La6WO12 (space group R-3) by HSE06 with spin-orbit coupling where it matters, over all directions → mean electron effective mass 17.89 electron masses
ZnGaAsS (space group Pca21), (010) surface, against: water by band alignment (HSE06, as a correction to r²SCAN+rVV10) → margin for making hydrogen at pH 7 by HSE06 0.89 eV, margin for making oxygen at pH 7 by HSE06 0.37 eV, limiting margin for splitting neutral water by HSE06 at the most stable face 0.37 eV
BaAl4Se7 (space group Pc) by r²SCAN+rVV10 → formation energy -1.29 eV per atom
CsAgTe2 (space group C2/m) by r²SCAN → shear modulus 8 GPa, Young's modulus 21 GPa